Calculated properties

Compound & System & Method & Remark & Result \\
\hline
interstitial O in amorphous InGaZnO4 of low density (4.75 g/cm³) & mean over sites & HSE06 + transition-state theory with r²SCAN prefactors & a learned potential made the glass; not checked against measurements; it may sooner change its charge at most sites; a lower hop is often missed & log10 of the O-O bond-switching rate per second to another O pair over the lowest barrier, charge 0, T = 100 °C -7.7; log10 of the O-O bond-switching rate per second to another O pair over the lowest barrier, charge 0, T = 250 °C -1.7; log10 of the O-O bond-switching rate per second to another O pair over the lowest barrier, charge 0, T = 400 °C 1.6 \\
an interstitial O2 molecule in amorphous In-Ga-Zn oxide (In:Ga:Zn = 1:3:2) & mean over sites beside voids & r²SCAN + transition-state theory & a learned potential made the glass; not checked against measurements; it may sooner change its charge at most sites; a lower hop is often missed; one hop doesn't show how mobile it is & log10 k for the minimum-barrier hop of O2 to a new site (k in s⁻¹), q = 0, at 100 °C -11.5; log10 k for the minimum-barrier hop of O2 to a new site (k in s⁻¹), q = 0, at 250 °C -4.7; log10 k for the minimum-barrier hop of O2 to a new site (k in s⁻¹), q = 0, at 400 °C -0.9 \\
fluorine substituting for oxygen in amorphous gallium zinc oxide with Ga:Zn = 2:1 & mean over sites & HISS + transition-state theory with r²SCAN prefactors & a learned potential made the glass; not checked against measurements; a lower hop is often missed; one hop doesn't show how mobile it is & log10 of the lowest-barrier F jump rate, s⁻¹, charge state +1, T = 100 °C -9.7; log10 of the lowest-barrier F jump rate, s⁻¹, charge state +1, T = 250 °C -3.2; log10 of the lowest-barrier F jump rate, s⁻¹, charge state +1, T = 400 °C 0.4 \\